Simulation summary

formula; space group; functional; remark; mixing energy relative to Sn and Si in the I41/amd structure [meV atom⁻¹]
SnSi3; I-42d; GGA-PBEsol; doubtful: the cell and its end members may not have kept one structure; 116.5
Sn3Si5; I-42m; PET-OMAD-S (machine-learned potential); doubtful: the cell and its end members may not have kept one structure; 177.5
SnSi; I-4m2; GGA-PBEsol; doubtful: it includes the strain energy of another functional's geometry; 195.3